DFT results

Within PBEsol, Al6N3AsP2 (space group P31m) is found to have a volume per atom of 15.3 Å^3/atom.